DFT results

* PtRh2Al4 (Cmmm, orthorhombic): DFT (r2SCAN) λe-ph 0.338, mean free path of electrons at 300 K 16.37 nm
* Y2PtSi (Amm2): DFT (r2SCAN) λe-ph 0.369, mean free path of electrons at 300 K 4.791 nm
* Be5Co (F-43m, cubic): DFT (r2SCAN) λe-ph 0.424, mean free path of electrons at 300 K 5.957 nm
* LaCuGaAl2 (Imm2): DFT (r2SCAN) λe-ph 0.306, mean free path of electrons at 300 K 12.46 nm